Computed values

At the r2SCAN level, a complex of a Si substitutional on Hf and a Si substitutional on Hf (Si(Hf)–Si(Hf)) in monoclinic hafnium oxide (charge +1, C1 symmetry, atom: the defect's Si with the shorter distance to its nearest O, with 4 O as neighbours) shows a highest single-atom vibrational wavenumber with all other atoms frozen of 631 cm^-1, an Einstein wavenumber along the intermediate principal axis (all other atoms fixed) of 623 cm^-1 and an Einstein wavenumber along the softest principal axis (all other atoms fixed) of 516 cm^-1.